Simulation summary

compound; case; theory; remark; result
otherwise H-terminated Ge(001)-(2×1); "reaction SiH2CH3* + H* → SiH2* + CH4(g) (elimination from an adsorbed fragment; the group's CH3 leaves with the other site's H) at the two atoms of one dimer (Ge-SiH2CH3 and Ge-H), 2.56 nm² slab cell"; transition-state theory on r2SCAN+rVV10; not checked against measurements; "log10 of the rate constant in s⁻¹ from the start of the path at 300 °C -8.9; log10 of the rate constant in s⁻¹ from the start of the path at 400 °C -5.7; log10 of the rate constant in s⁻¹ from the start of the path at 500 °C -3.3"
β-phase Si3N4 (0001) surface functionalized with OH at 6.0 groups/nm² and NH at 6.0 groups/nm²; etch step (*N)2(*NH)SiF + HF(g) + NH3(g) → (*N)(*NH)SiF2 + *NH + NH3(g) (HF breaking the Si-N back bond (to *N), with NH3 as the proton's relay), periodic slab with a lateral area of 1.50 nm²; transition-state theory on r2SCAN+rVV10; "this method missed its lab check on barriers; a proton is already shared or passed in the adsorbed state; the products lie above the transition state; the surface is metastable, as it has a lower form"; log10 of the rate constant in s⁻¹ for reaction from the adsorbed state at 25 °C -5.9
(101) surface of α-cristobalite SiO2 with 4.9 Q³ silanols per nm²; "reaction In-O-H* + Sn(NMe2)4 → In-O-Sn(NMe2)3* + HNMe2 (next cycle's ligand exchange; following O-H* + InMe3 → O-InMe2* + CH4 and then O-InMe2* + H2O → O-InMe(OH)* + CH4 and then O-InMe(OH)* + H2O → O-In(OH)2* + CH4; the grafted In is bonded to one O and one OH of the surface), periodic cell with a 1.63 nm² cross section"; transition-state theory on rev-vdW-DF2//r2SCAN+rVV10; "r2SCAN+rVV10 missed its lab check on barriers; a barrierless path may exist; a higher saddle may lie on the way; a lower path may exist; the products lie above the transition state; the starting surface has a lower form"; "log10 of the rate constant (s⁻¹) for reaction from the adsorbed state at 100 °C 7.4; log10 of the rate constant (s⁻¹) for reaction from the adsorbed state at 200 °C 8.6; log10 of the rate constant (s⁻¹) for reaction from the adsorbed state at 300 °C 9.4; log10 of the rate constant (s⁻¹) for reaction from the adsorbed state at 400 °C 10.0"